Simulation summary

Within r²SCAN+rVV10, BiAs3 (space group R-3m) is found to have a unscreened plasma energy of free electrons of 2.11 eV, a lowest plasmon of 17.39 eV, a sunlight absorbed by an opaque piece of 47 %, a daylight through a 10 nm film of 21 %, a width of hyperbolic range of 0.00 eV and a mean interband ε2 from 800 to 2500 nm of 31.
YPtAg2 (space group No. 139) was studied in r2SCAN meta-GGA, where its unscreened plasma energy of free electrons equals 4.80 eV, its least unscreened plasma energy over polarisations equals 4.43 eV, its lowest plasmon equals 9.34 eV, its sunlight absorbed by an opaque piece equals 49 %, its daylight through a 10 nm film equals 25 % and its width of hyperbolic range equals 0.00 eV.
VCrRh (space group P4/nmm) was studied in r2SCAN meta-GGA, where its unscreened plasma energy of free electrons equals 3.66 eV, its least unscreened plasma energy over polarisations equals 1.46 eV, its lowest plasmon equals 11.43 eV, its sunlight absorbed by an opaque piece equals 38 %, its daylight through a 10 nm film equals 12 % and its width of hyperbolic range equals 0.00 eV.
Y3Mg3Pt2Ga (space group No. 189) was studied in r2SCAN meta-GGA, where its unscreened plasma energy of free electrons equals 3.78 eV, its least unscreened plasma energy over polarisations equals 2.53 eV, its lowest plasmon equals 13.07 eV, its plasmonic quality −ε1/ε2 at 633 nm equals 0.30, its sunlight absorbed by an opaque piece equals 38 % and its daylight through a 10 nm film equals 25 %.
Within r²SCAN+rVV10, Ba2MnS4 (space group I4/mmm) is found to have a unscreened plasma energy of free electrons of 2.21 eV, a least unscreened plasma energy over polarisations of 1.21 eV, a lowest plasmon of 10.97 eV, a sunlight absorbed by an opaque piece of 71 %, a daylight through a 10 nm film of 56 % and a width of hyperbolic range of 0.31 eV.
Nb4V2Mo3 (space group No. 164) was studied in r2SCAN meta-GGA, where its unscreened plasma energy of free electrons equals 5.66 eV, its least unscreened plasma energy over polarisations equals 5.42 eV, its lowest plasmon equals 10.94 eV, its plasmonic quality −ε1/ε2 at 633 nm equals 0.07, its sunlight absorbed by an opaque piece equals 33 % and its daylight through a 10 nm film equals 16 %.
ScCrNi4 (space group No. 216) was studied in r2SCAN meta-GGA, where its unscreened plasma energy of free electrons equals 3.18 eV, its lowest plasmon equals 9.38 eV, its plasmonic quality −ε1/ε2 at 633 nm equals 0.41, its sunlight absorbed by an opaque piece equals 35 %, its daylight through a 10 nm film equals 24 % and its mean interband ε2 from 800 to 2500 nm equals 62.
LaIn3Te4 (space group R-3m) was studied in r²SCAN+rVV10, where its unscreened plasma energy of free electrons equals 1.57 eV, its least unscreened plasma energy over polarisations equals 0.71 eV, its lowest plasmon equals 13.59 eV, its sunlight absorbed by an opaque piece equals 58 %, its daylight through a 10 nm film equals 31 % and its width of hyperbolic range equals 0.00 eV.
Pd2Pt3Zn2 (space group No. 12) was studied in r2SCAN meta-GGA, where its unscreened plasma energy of free electrons equals 4.59 eV, its least unscreened plasma energy over polarisations equals 4.18 eV, its lowest plasmon equals 22.62 eV, its plasmonic quality −ε1/ε2 at 633 nm equals 0.65, its sunlight absorbed by an opaque piece equals 31 % and its daylight through a 10 nm film equals 24 %.
Within r2SCAN meta-GGA, HfPt5Zn4 (space group No. 123) is found to have a unscreened plasma energy of free electrons of 5.83 eV, a least unscreened plasma energy over polarisations of 5.01 eV, a lowest plasmon of 19.05 eV, a plasmonic quality −ε1/ε2 at 633 nm of 0.79, a sunlight absorbed by an opaque piece of 34 % and a daylight through a 10 nm film of 35 %.
BaNbS3 (space group No. 221) was studied in r2SCAN meta-GGA, where its unscreened plasma energy of free electrons equals 4.06 eV, its lowest plasmon equals 1.31 eV, its width of clear window above plasmon equals 0.35 eV, its sunlight absorbed by an opaque piece equals 58 %, its daylight through a 10 nm film equals 52 % and its mean interband ε2 from 800 to 2500 nm equals 0.41.
Within r2SCAN meta-GGA, ordered Ba0.5Ca0.5Au (space group No. 123) is found to have a unscreened plasma energy of free electrons of 4.83 eV, a lowest plasmon of 10.07 eV, a plasmonic quality −ε1/ε2 at 633 nm of 0.64, a sunlight absorbed by an opaque piece of 41 %, a daylight through a 10 nm film of 63 % and a width of hyperbolic range of 0.00 eV.
Within r2SCAN meta-GGA, YRu6P4 (space group No. 187) is found to have a unscreened plasma energy of free electrons of 3.13 eV, a least unscreened plasma energy over polarisations of 2.36 eV, a lowest plasmon of 22.33 eV, a sunlight absorbed by an opaque piece of 46 %, a daylight through a 10 nm film of 22 % and a width of hyperbolic range of 0.00 eV.
Within r2SCAN meta-GGA, ScCu3Zn9 (space group No. 12) is found to have a unscreened plasma energy of free electrons of 5.20 eV, a least unscreened plasma energy over polarisations of 5.05 eV, a lowest plasmon of 12.79 eV, a plasmonic quality −ε1/ε2 at 633 nm of 0.67, a sunlight absorbed by an opaque piece of 31 % and a daylight through a 10 nm film of 28 %.
Within r2SCAN meta-GGA, Mg5Pd (space group No. 189) is found to have a unscreened plasma energy of free electrons of 6.73 eV, a lowest plasmon of 11.00 eV, a plasmonic quality −ε1/ε2 at 633 nm of 0.89, a sunlight absorbed by an opaque piece of 24 %, a daylight through a 10 nm film of 19 % and a width of hyperbolic range of 0.00 eV.
Within r2SCAN meta-GGA, LaCuAgSn2 (space group No. 119) is found to have a unscreened plasma energy of free electrons of 4.30 eV, a least unscreened plasma energy over polarisations of 4.19 eV, a lowest plasmon of 12.70 eV, a sunlight absorbed by an opaque piece of 45 %, a daylight through a 10 nm film of 25 % and a width of hyperbolic range of 0.00 eV.
Y3PtSi3 (space group C2/m) was studied in r2SCAN meta-GGA, where its unscreened plasma energy of free electrons equals 2.44 eV, its least unscreened plasma energy over polarisations equals 2.17 eV, its lowest plasmon equals 15.34 eV, its sunlight absorbed by an opaque piece equals 52 %, its daylight through a 10 nm film equals 31 % and its width of hyperbolic range equals 0.00 eV.
LaY4Ag5 (space group No. 123) was studied in r2SCAN meta-GGA, where its unscreened plasma energy of free electrons equals 4.55 eV, its least unscreened plasma energy over polarisations equals 3.63 eV, its lowest plasmon equals 11.30 eV, its plasmonic quality −ε1/ε2 at 633 nm equals 0.58, its sunlight absorbed by an opaque piece equals 39 % and its daylight through a 10 nm film equals 50 %.
Within r2SCAN meta-GGA, ZnIn7 (space group No. 225) is found to have a unscreened plasma energy of free electrons of 9.47 eV, a lowest plasmon of 11.07 eV, a plasmonic quality −ε1/ε2 at 633 nm of 2.6, a sunlight absorbed by an opaque piece of 9 %, a daylight through a 10 nm film of 14 % and a mean interband ε2 from 800 to 2500 nm of 51.
Within r2SCAN meta-GGA, Nb2AlSb3 (space group No. 115) is found to have a unscreened plasma energy of free electrons of 1.81 eV, a least unscreened plasma energy over polarisations of 1.62 eV, a lowest plasmon of 17.95 eV, a sunlight absorbed by an opaque piece of 52 %, a daylight through a 10 nm film of 21 % and a width of hyperbolic range of 0.00 eV.
Nb2IrB2 (space group No. 127) was studied in r2SCAN meta-GGA, where its unscreened plasma energy of free electrons equals 3.60 eV, its sunlight absorbed by an opaque piece equals 46 %, its daylight through a 10 nm film equals 20 %, its width of hyperbolic range equals 0.00 eV and its mean interband ε2 from 800 to 2500 nm equals 32.
Within r2SCAN meta-GGA, Pd5Au4Zn (space group No. 123) is found to have a unscreened plasma energy of free electrons of 6.16 eV, a least unscreened plasma energy over polarisations of 5.49 eV, a plasmonic quality −ε1/ε2 at 633 nm of 0.46, a sunlight absorbed by an opaque piece of 35 %, a daylight through a 10 nm film of 29 % and a width of hyperbolic range of 0.00 eV.
In2SnBi3 (space group No. 11) was studied in r²SCAN+rVV10, where its unscreened plasma energy of free electrons equals 5.91 eV, its least unscreened plasma energy over polarisations equals 5.21 eV, its lowest plasmon equals 12.67 eV, its plasmonic quality −ε1/ε2 at 633 nm equals 1.5, its sunlight absorbed by an opaque piece equals 16 % and its daylight through a 10 nm film equals 14 %.
HfZrMoCu (space group No. 216) was studied in r2SCAN meta-GGA, where its unscreened plasma energy of free electrons equals 4.65 eV, its lowest plasmon equals 13.32 eV, its plasmonic quality −ε1/ε2 at 633 nm equals 0.33, its sunlight absorbed by an opaque piece equals 37 %, its daylight through a 10 nm film equals 23 % and its mean interband ε2 from 800 to 2500 nm equals 51.